First-principles data

1. Ga2TeSe (P3m1), sheet, 1 layer: PBE+D3(BJ) cleavage energy E$_{cl}$ 0.31 J m⁻²
2. Ti$_{2}$CuAl (Pmmm): GGA-PBEsol cell volume per atom 14.7 Å3/atom
3. InBAsBi (R3m), (11-20) surface, 8.3 Å film: WC ionisation energy 4.41 eV
4. Ga$_{2}$AlAs$_{3}$, (11$\bar{2}$0) slab, about 8 Å thick ({110} on the underlying cubic axes), with Sb for the outermost As: HSE06@PBE theoretical lowest direct bandgap 1.527 eV
5. IrSi (P2$_{1}$3), iron on the iridium site ($\mathrm{Fe_{Ir}}$), 1 in 16: r²SCAN (remark: doubtful) substitution energy 1.27 eV
6. ZrSn$_{2}$Se$_{6}$ (C2/m), 2D form, 1 layer: DFT-LDA ionisation energy 5.93 eV
7. CdI2 (R-3m), sheet, 2 layers: PBE+D3(BJ) electron affinity 3.94 eV
8. GaN(11$\bar{2}$0) slab, 8.0 Å film: WC ionisation energy 5.80 eV [observed: GaN (P63mc): ionisation energy = 7.5 eV (p-type; sum of electron affinity and band gap)]
9. ThScAs2 (P4/mmm): SCAN mixing energy relative to ThAs and ScAs in the Fm$\bar{3}$m structure 88.36 meV per atom
10. ordered Ga$_{0.4}$Al$_{0.6}$As$_{0.6}$Sb$_{0.4}$(11$\bar{2}$0) slab (R3m), 4.2 Å film: GGA-PBEsol theoretical lowest direct bandgap 1.606 eV
11. CsCd$_{4}$As$_{3}$(11$\bar{2}$0) slab (R$\bar{3}$m), 11.2 Å film: r²SCAN average nearest-neighbor distance 2.792 angstrom, separation of the film's two opposite outermost atomic planes 10.00 angstrom, min. internuclear distance 2.586 angstrom
12. TaVWSi$_{6}$ (I4mm): GGA-PBEsol E$_{f}$ -0.49 eV atom⁻¹